| Compound | Symmetry | Case | Theory | Remark | Result |
|---|---|---|---|---|---|
| orthorhombic TaNb2W2Si10 | Fmmm, #69 | - | DFT-r2SCAN | - | V/N 14.1 A^3/atom |
| tetragonal Sc3Pd12Sn | P4/mmm, #123 | - | DFT-PBEsol | - | density of states N(E) averaged over approximately EF ± 0.4 eV 0.631 states/eV per atom |
| double perovskite Ba2InTaO6 | - | Sc substitutional on Ba, 1 in 8 | DFT-PBEsol | doubtful: the result may have an error that comes from the set-up or the analysis | average distance from the dopant site to its 12 nearest neighbors 2.751 Å |
| tetragonal Co2B | I4/mcm, #140 | Na substitutional on Co, 1 in 16 | MACE-MPA-0 (machine-learned potential) | - | substitution energy E_sub 3.19 eV |
| W4Ir5Zn | P4/mmm | (110) surface, 7.8 Å film | DFT-HSE06 | - | WF 4.91 eV |
| tetragonal Li2CrF6 | P42/mnm, #136 | neutral Li monovacancy, 36-atom cell, from the pure elements | DFT-PBEsol | - | energy of formation 4.92 eV |
| (11-20) rhombohedral In3Te2 surface | R-3m, #166 | 6.5 Å film | DFT-HSE06 | doubtful | WF 4.24 eV |
| hexagonal MgFe6P4 | P-6m2, #187 | - | SevenNet-0 (machine-learned potential) | - | bulk modulus B0 139 GPa |